Computed values

SnSc₅Si₂ (I4/mcm, #140) by r²SCAN -> calculated Eg (with SOC) 0.00 eV
BaScIn (P4/nmm) by r²SCAN -> absorption cross section per unit volume of a small sphere in water from 400 to 700 nm 21 μm²/μm³, absorption cross section per unit volume of a small sphere in water from 700 to 1350 nm 5.8 μm²/μm³
CsMgAsS3 (P21/m) by HSE06 -> calculated energy band gap 1.99 eV
Zr6SnO2F22 (P63mc) by r2SCAN shifted to the HSE06 gap -> refractive index at 589 nm (E ⊥ c) 1.77, refractive index nc at 589 nm 1.71